We ran scalar-relativistic r2SCAN on an isolated pair of neutral Tc and Ir atoms (lowest electronic state found, head-on collision, by centre-of-mass energy) (remark: not checked against measurements) and found that its distance of closest approach (at 300 eV) is 0.954 Å, its distance of closest approach (at 1000 eV) is 0.726 Å and its distance of closest approach (at 3000 eV) is 0.533 Å. When the aqueous cleavage of the Si-N bond of Si(OSiH3)3-NHSiH3 (a cluster model of silicon oxynitride) by water (helped by H3PO4) (3 further explicit waters, etchant at 1 mol/L, associative path) is calculated with ωB97M-V/SMD//B3LYP-D4 (remark: this method missed its lab check; ωB97M-V's Si-N barriers are far below those from measured etch rates), the Gibbs energy barrier at 25 °C (largest rise from the reactants or any minimum reached first) is 61.8 kJ/mol, the log10 of the Eyring rate per bond in s⁻¹ (25 °C, 1 mol/L of etchant) is 2.0 and the log10 of the second-order Eyring rate constant per bond in L mol⁻¹ s⁻¹ (25 °C, dilute limit) is 2.0. When an O atom (in ClMoO2; bonded to Mo, and to Pt of the surface) of the adsorbed product of the step MoO2Cl2 → MoO2Cl* + Cl* on bare Pt(111) (coverage 0.94 per nm²) is calculated with RPBE ΔSCF on r2SCAN+rVV10 geometries (remark: not checked against measurements; the program warned about the relaxation's electronic state; the product may have lower forms), the core-level O 1s binding-energy shift (relative to O bonded to Mo in gaseous MoO2Cl2, after adding the adsorbate-free surface's work function) is -2.88 eV. When gaseous CoOI2 (name: diiodooxocobalt) is calculated with ωB97M-V without VV10//ωB97X-D3(BJ) (remark: a ground state's spin is unsure), the dipole moment is 1.91 D. When an isolated pair of neutral Na atoms (lowest electronic state found, relative to the separate atoms) is calculated with scalar-relativistic PBE0 (remark: not checked against measurements), the interaction energy (0.8 Å apart) is 92.05 eV, the interaction energy (0.9 Å apart) is 56.11 eV, the interaction energy (1 Å apart) is 34.23 eV, the interaction energy (1.1 Å apart) is 21.21 eV, the interaction energy (1.2 Å apart) is 13.42 eV and the interaction energy (1.3 Å apart) is 8.711 eV. When the gas-phase dissociation SiFClBrI → SiFClBr + I is calculated with ωB97M-V//ωB97X-D3(BJ) (remark: not checked against measurements), the bond dissociation energy at 0 K is 3.13 eV. When C on the As site in zinc-blende gallium(III) arsenide (space group F-43m) (lowest-energy structure taken separately for each charge) is calculated with r2SCAN, the relaxation volume (charge -1, Fermi level at the valence band top) is -27.5 Å³, the relaxation volume (charge -1, Fermi level at the conduction band bottom) is -45.2 Å³, the slope of the formation energy with tensile biaxial strain in the (001) plane (charge -1, Fermi level at the valence band top) is 142 meV/% and the slope of the formation energy with tensile strain under uniaxial stress along [110] (charge -1, Fermi level at the valence band top) is 70 meV/%. When N on the O site in tetragonal HfSiO<sub>4</sub> (hafnium orthosilicate) (space group I4<sub>1</sub>/amd) (charge +2, spin 1/2, about C1 symmetry, nucleus: O with 1 N at 1.41 Å, 1 Si at 1.77 Å and 2 Hf at 2.46 to 2.49 Å, 1.41 Å from the atom with the most spin) is calculated with r2SCAN on HSE06 geometries (remark: a lower, rearranged state exists), the quadrupole coupling eQVzz/h of ¹⁷O is -12.9 MHz and the net spin on the atom (in its Voronoi cell) is 0.068 electrons. When B on Ge's site next to P on Si's site in zinc-blende SiGe (space group F-43m) (an ordered alloy, in its lowest form at each charge) is calculated with HSE06 (remark: not checked against measurements), the isotropic principal value of the elastic dipole (positive if it expands the crystal) (charge 0) is -12.8 eV. We ran HSE06 on an N vacancy near the interface of SiO2 on Si3N4 (1.8 Å into the amorphous Si3N4 from interface 1, at a site bonded to 3 Si, Fermi level at the VBM of amorphous Si3N4, against N2 molecules) (remark: one site in one model; the defect moves or rebonds away from this site; not checked against measurements) and found that its formation energy (charge +1) is 1.89 eV and its formation energy (charge 0) is 4.36 eV. When F atom adsorbed on the surface of a freestanding 1T-PtSe<sub>2</sub> monolayer is calculated with dielectric-dependent range-separated hybrid r2SCAN (remark: such values missed their lab check), the transition level above valence band (+1/0) is 0.82 eV, the transition level below conduction band (+1/0) is 1.65 eV, the transition level relative to the vacuum level (+1/0) is -5.62 eV, the transition level above valence band (0/-1) is 1.51 eV, the transition level below conduction band (0/-1) is 0.96 eV and the transition level relative to the vacuum level (0/-1) is -4.93 eV. When Mg_i in amorphous W<sub>2</sub>C (geometry-optimized from the largest cavities, site average) is calculated with r2SCAN (remark: a learned potential made the glass), the Bader charge of Mg (at the easiest hop's saddle) is 1.60 e, the Bader volume of Mg (at the easiest hop's saddle) is 4.9 Å³, the magnetic moment of Mg (at the easiest hop's saddle) is 0.0 μB and the distance from Mg to its nearest atom (at the easiest hop's saddle) is 2.08 Å. When N migration by the vacancy mechanism in beta-Ga2O3 (space group C2/m) (path: the lowest for long-range travel along one line, on O's site, paired with a vacancy of O, charge +1) is calculated with r2SCAN (remark: a rival form or path lies close; not checked against measurements), the migration volume (positive if pressure raises the barrier) is -0.1 Å³, the slope of the migration barrier with tensile biaxial strain in the (001) plane is 17 meV/% and the slope of the migration barrier with tensile strain under uniaxial stress along [100] is -47 meV/%. We ran r2SCAN on B-doped wurtzite AlN with B on 16.7% of cation sites (Al<sub>40</sub>B<sub>8</sub>N<sub>48</sub> SQS (one configuration), (0001) film strained biaxially by 0%, homogeneous +P to -P or reverse switching through the layered hexagonal structure) (remark: the same calculation in r2SCAN+rVV10 missed its lab check; real films switch at far lower fields) and found that its intrinsic coercive field from the path's steepest slope (forward) is 37.8 MV/cm and its intrinsic coercive field from the path's steepest slope (backward) is 36.9 MV/cm. When an Al atom (bonded to 3 N, and to O of the surface) of intact adsorbed Al(NMe2)3 on amorphous Al2O3 with 7.2 OH per nm² (coverage 0.90 per nm²) is calculated with HSE06 ΔSCF on r2SCAN+rVV10 geometries (remark: its lab check passed, but had no case like this; one small patch, and a learned potential made the glass; the surface is metastable, as it has a lower form; at best metastable, as a reacted form is lower; a bond of the surface opens), the core-level Al 2p3/2 binding-energy shift (relative to the substrate's own line) is -0.30 eV. When a Zn atom (bonded to 4 O; 2.45 Å from the defect) at interstitial H (charge -1; as a hydroxyl; nearest metals Ga at 2.3 Å, Ga at 2.3 Å, Zn at 2.4 Å, Zn at 2.5 Å and In at 3.2 Å) in amorphous InGaZnO<sub>4</sub> generated with a cooling rate of 270 K/ps is calculated with r2SCAN (remark: not checked against measurements; a learned potential made the glass; metals trap two of the electrons, and in HSE06 such forms are almost never as stable as charge +1; includes a lasting rearrangement of the glass; without the cell's charged background, about 0.2 eV higher per unit of positive charge; with the core hole its sign may differ), the initial-state Zn 1s binding-energy shift (relative to its element's mean in the defect-free film) is 0.50 eV and the initial-state Zn 1s binding-energy shift (relative to the same atom without the defect) is 0.24 eV. We ran HSE06-D3(BJ) on r2SCAN+rVV10 geometries on a 5-layer stack of WSe2 in AbA BcB CbC BcB AbA stacking (stacking order: bottom → top, anions: uppercase) (remark: not checked against measurements) and found that its electrostatic potential step (vacuum above minus below) is -0.1 mV and its out-of-plane 2D polarization (positive upward) is -0.001 pC/m. When In-doped wurtzite GaN with In on 4.17% of cation sites (zero stress, one Ga<sub>46</sub>In<sub>2</sub>N<sub>48</sub> special quasirandom structure (SQS)) is calculated with r2SCAN (remark: the same calculation in r2SCAN+rVV10 missed its lab check), the optical permittivity perpendicular to c is 5.46 and the optical permittivity along c is 5.62. We ran harmonic transition-state theory on r2SCAN+rVV10//rev-vdW-DF2 on the reaction SiH3SiHSiH3* → SiH3SiH* + SiH3* on Si-terminated tetragonal WSi2(112) (remark: the same calculation in rev-vdW-DF2 missed its lab check on barriers; no saddle, as the path falls straight to the products) and found that its log10 of the forward rate constant in s⁻¹ (200 °C) is 7.9, its log10 of the forward rate constant in s⁻¹ (300 °C) is 8.6, its log10 of the forward rate constant in s⁻¹ (400 °C) is 9.1 and its log10 of the backward rate constant in s⁻¹ (300 °C, per site at unit coverages) is 2.8. We ran HSE06 on r2SCAN geometries on an In atom (with a share of the trapped electrons; neighbours O at 2.04, 2.15, 2.29 and 2.29 Å; nearest metal Zn at 2.96 Å; 1.92 Å from the defect) at an O vacancy (charge 0; the missing O was bonded to 4 In; nearest metals In at 1.9 Å, In at 2.1 Å, In at 2.2 Å, In at 2.4 Å and Zn at 3.5 Å) in amorphous indium zinc oxide with an atomic In:Zn ratio of 1:1 (remark: such values missed their lab check, which had only other elements; a learned potential made the glass; it may ionize in a larger cell) and found that its quadrupole coupling C_Q of ¹¹⁵In is -236 MHz and its field-gradient asymmetry η is 0.69. We ran HSE06 on a defect pair of N on the O site and Al on the Hf site in monoclinic HfZrO<sub>4</sub> (HZO) (space group Pc) (ordered alloy, lowest-energy configuration for each charge state) (remark: the supercell may bias an open shell's anisotropy; not checked against measurements) and found that its change in formation energy at a hydrostatic volume change of -1.5% (charge +1, Fermi level at the valence band top) is 27 meV, its change in formation energy at a hydrostatic volume change of +1.5% (charge +1, Fermi level at the valence band top) is -45 meV, its change in formation energy at -2% biaxial strain in the (001) plane (charge +1, Fermi level at the valence band top) is -20 meV, its change in formation energy at +2% biaxial strain in the (001) plane (charge +1, Fermi level at the valence band top) is -94 meV, its change in formation energy at -1% strain under uniaxial stress along [100] (charge +1, Fermi level at the valence band top) is -2 meV and its change in formation energy at +1% strain under uniaxial stress along [100] (charge +1, Fermi level at the valence band top) is -10 meV. When a Mo atom (in CH3Cl3Mo; bonded to C and 3 Cl, and to O of the surface) of the adsorbed product of the step O-MoCl4* + AlMe3 → O-MoMeCl3* + AlMe2Cl (earlier: MoCl5 binds at O-H and loses Cl as HCl) on α-cristobalite SiO2(101) with 4.9 single silanols per nm² (coverage 0.61 per nm²) is calculated with PBEsol ΔSCF on r2SCAN+rVV10 geometries (remark: its lab check passed, but had no case like this; its calibration, in a metal, may not carry over; the product may have lower forms; about the mean of a spin-split line; functionals disagree widely; less sure for a transition metal in a compound), the core-level Mo 3d5/2 binding energy (from the vacuum level of the adsorbate-free surface, calibrated to one measured line) is 237.46 eV. We ran PBEsol ΔSCF on HSE06 geometries on an O atom (bonded to 3 Hf at 2.06 to 2.15 Å; 0.7 Å into the amorphous HfO2 from the interface) in a stack of amorphous HfO2 on amorphous Al2O3 (remark: atoms' shifts narrowly missed their lab check; one small model of the interface) and found that its core-level O 1s binding-energy shift (relative to the mean line inside the amorphous HfO2) is 0.05 eV, its initial-state part of the O 1s shift (relative to the mean line inside the amorphous HfO2) is 0.02 eV and its final-state (screening) part of the O 1s shift (relative to the mean line inside the amorphous HfO2) is 0.03 eV. We ran ωB97M-V//ωB97X-D3(BJ) on the gas-phase dissociative electron attachment e⁻ + SiH3(NMe2) → SiH2(NMe2)⁻ + H (remark: not checked against measurements) and found that its thermochemical threshold energy at 0 K is 2.62 eV.